Computed values

Crystal  Case  Method  Remark  Result
wet-etch step in which aqueous HF and H3O⁺ together break the Si-O bond of SiH3-OSiH3 (a cluster representing HSQ)  3 more waters included explicitly, 1 mol dm⁻³ etchant with its components already associated, proceeds associatively  r²SCAN-D4/SMD//B3LYP-D4  this method missed its lab check  Δ‡G at 25 °C (greatest increase from the reactants or any preceding local minimum) 54.4 kJ mol⁻¹; log10 of the Eyring rate constant per bond (s⁻¹) at 25 °C and 1 M preassociated etchant 3.3
Si-O bond-breaking step in wet etching of low-k SiCOH (modeled by the Si(OSiH3)2(CH3)-OSiH3 cluster) by HCl in water  3 additional explicit water molecules, 1 M preassociated etchant, direct pathway without adduct formation  ωB97M-V/C-PCM//B3LYP-D4  this method missed its lab check  Δ‡G at 25 °C (greatest increase from the reactants or any preceding local minimum) 89.0 kJ mol⁻¹; log10 of the Eyring rate constant per bond (s⁻¹) at 25 °C and 1 M preassociated etchant -2.8
breaking of the Si-N bond in a cluster model of SiCN, Si(OH)3-NHCH3, on reaction with OH⁻ in the aqueous phase  associative pathway, 3 additional explicit waters, etchant concentration 1 mol/L  ωB97M-V/SMD//B3LYP-D4  this method missed its lab check; ωB97M-V's Si-N barriers are far below those from measured etch rates  Δ‡G at 25 °C (greatest increase from the reactants or any preceding local minimum) 47.2 kJ mol⁻¹; log10 of the Eyring rate constant per bond (s⁻¹) at 25 °C and 1 M etchant 4.5; log_10 of the per-bond second-order Eyring rate constant (M⁻¹ s⁻¹) at 25 °C in the dilute limit 5.3
the aqueous cleavage of the Si-N bond of Si(NH2)3-NHBH2 (a cluster model of SiBN) by HF  3 further explicit waters, etchant at 1 mol/L, associative path  PBE0-D3(BJ)/SMD//B3LYP-D4  this method missed its lab check; probably overstates the barrier, as another protonated group would leave first; ωB97M-V's Si-N barriers are far below those from measured etch rates  Δ‡G at 25 °C (greatest increase from the reactants or any preceding local minimum, counting those off the path) 95.2 kJ mol⁻¹; log10 of the Eyring rate constant per bond (s⁻¹) at 25 °C and 1 M etchant -3.9